A random distribution of Mg on the Al sublattice of copper dialuminide (space group #140) (2.9 per 100 lattice sites, or 4% of the Al sites) was studied in PBEsol, where its typical distance from Mg to the nearest Mg equals 4.91 Å, its typical distance from Mg to the nearest Cu equals 2.62 Å, its typical distance from Mg to the nearest Al equals 2.85 Å, its typical distance from Cu to the nearest Cu equals 2.40 Å, its typical distance from Cu to the nearest Al equals 2.54 Å and its typical distance from Al to the nearest Al equals 2.71 Å.